Calculated properties

* an O vacancy near the interface of amorphous HfO2 on amorphous Al2O3, 4.2 Å into the amorphous Al2O3 from interface 2, at a site bonded to 3 Al: HISS (remark: one site in one model; a metastable level in HSE06; a nearby site is lower; a lower state of another sort isn't counted; a lower structure may be missing; the same calculation in HSE06 missed its lab check) +2/+1 trap level above the valence band edge of amorphous HfO2 5.06 eV
* an O vacancy with added H near the interface of amorphous HfO2 on amorphous SiO2, 0.3 Å into the amorphous HfO2 from interface 1: HSE06 (remark: one site in one model; one charge is only metastable; the passivant doesn't stay bonded at the defect; includes a wider rearrangement of the stack; this method missed its lab check) +2/+1 trap level above the valence band edge of amorphous HfO2 -0.39 eV